DFT results

## indium aluminum nitride InAl2N3 [P3m1, #156]
PBEsol results
theoretical density: 4.844 g/cc
average distance from each atom to its closest neighbor: 1.922 Å
length of lattice vector a: 3.227 Å
unit-cell parameter c: 8.011 Å
⟨d_NN⟩ (In site, 4-fold coordination): 2.099 Å

## indium aluminum phosphide In2AlP3 [I-4m2, #119]
PBEsol results
harmonic mean of the directional hole effective masses: 0.207 m₀

## BeCdZnTe3 [P3m1]
PBE results
Debye temperature from elastic wave velocities: 212.8 K

## aluminum boride AlB2 [P6/mmm, #191]
PET-OMAD-S (machine-learned potential) results
bulk modulus B: 185 GPa
measured: bulk modulus 170 GPa

## Cs4ICl3 [Im-3m]
PBEsol results
bulk modulus B: 16 GPa

## magnesium zinc telluride Mg3ZnTe4 [P-43m, #215]
PBEsol results
bulk modulus B: 40 GPa

## sodium indium oxide NaInO2 [R-3m, #166], (0001) in-plane biaxial strain of +3.6%
HSE06@PBE results
computed lowest direct bandgap: 3.322 eV
measured: unstrained NaInO2 (R-3m): band gap 3.9 eV (powder)

## TaMoCAs [P3m1]
PBEsol results
formation enthalpy: -0.22 eV per atom

## Au-Sn compound AuSn3 [Pm-3m, #221]
PBE results
bulk modulus B: 60 GPa

## sphalerite (ZnS)
PBEsol results
harmonic mean of the directional hole effective masses: 0.355 m₀
Voigt–Reuss–Hill shear modulus: 34.55 GPa
Hill Young's modulus E_H: 90.60 GPa
elastic constant C11: 107.9 GPa
elastic constant C12: 66.09 GPa
measured: hole mass 0.59 m_e (zincblende, 300 K), shear modulus 31.2 GPa (β), Young's modulus 75 GPa (zincblende), C11 107.9 GPa (cubic, single crystal, 298 K), C12 65.3 GPa (cubic, 293 K)

## potassium zinc arsenide K4ZnAs2 [R-3m, #166], (0001) in-plane biaxial strain of +1%
PBEsol results
remark: without LO-TO splitting
highest phonon wavenumber at q = 0 (without LO–TO splitting): 324 cm-1

## B2 ZrRu [Pm-3m], at 8 GPa
PBEsol results
N(E) within ~0.2 eV of E_F: 0.301 states/eV per atom
average electron speed at the Fermi level: 7.355 10⁵ m/s
Drude plasma energy ħω_p averaged over directions: 5.269 eV
orientationally averaged ρλ figure of merit: 14.36 10⁻¹⁶ Ω m²